Al4Si4C7 (R-3m, No. 166) was studied in r2SCAN, where its V/N equals 11 Å3/atom. CeTm2Co (Pnma) was studied in r2SCAN (remark: 4f moments left out), where its magnetic moment per atom equals 0.3 μB per atom.